First-principles data

formula  space group  theory  remark  excess enthalpy over a mechanical mixture of P63mc BaIrO3 and P63mc SrIrO3 [meV per atom]
BaSrIr2O6  P3m1  rSCAN  doubtful: it includes the strain energy of another functional's geometry  6.895